First-principles data

Task: estimate the vdW-DF-C09 result for MoWO6 in #38 (remark: doubtful).
Answer: hole mass (harmonic mean over directions) 1.605 m_e

Task: estimate the PBE result for Zn2CdSe3 in #156 (+1.5% uniaxial deformation along [11-20], cell otherwise fixed).
Answer: hole mass (harmonic mean over directions) 0.240 m_e, energy relative to the unstrained cell 1.373 meV/atom and uniaxial stress, positive in tension 1.135 GPa